{"compound": "substitutional P on the Si site near the Si(001) surface covered with Si3N4", "system": "9.3 Å into the Si from interface 1", "method": "DFT-r2SCAN", "remark": "one site in one model; shallow levels aren't counted", "defect charge stable across the Si bandgap [e]": 1}
{"compound": "interstitial Cu near the interface of HfO2/SiO2 on Si(001) (model 2)", "system": "2.4 Å into the amorphous SiO2 from interface 3, the second interface of SiO2 with HfO2, bonded to 2 O at charge +1", "method": "TASK", "remark": "one site in one model; shallow levels aren't counted", "defect charge stable across the Si bandgap [e]": 1}